Calculated properties

HSE06 run on Ba2SrZr2O7 [I4/mmm] finished: electronic permittivity = 3.94, refractive index = 1.99, birefringence = 0.015, reflectance below the gap = 0.109, electronic polarisability = 22.4 Å³ per formula unit
r²SCAN + SOC run on 2H epsilon-gallium selenide finished: undoped Seebeck coefficient with scattering by density of states (900 K) = 110 μV/K
PBEsol + SOC run on Y2RhIrAl [Imm2] finished: root mean square Fermi speed = 0.37 ×10⁶ m/s, coupling weighted logarithmic mean phonon energy = 14 meV, coupling weighted root mean square phonon energy = 16 meV, lambda times mean square phonon energy = 120 meV², phonon energy below which half of lambda lies = 14 meV, highest phonon energy = 45 meV
r²SCAN + SOC run on perovskite mercury titanate [R-3c] finished: undoped Seebeck coefficient with scattering by density of states (900 K) = -967 μV/K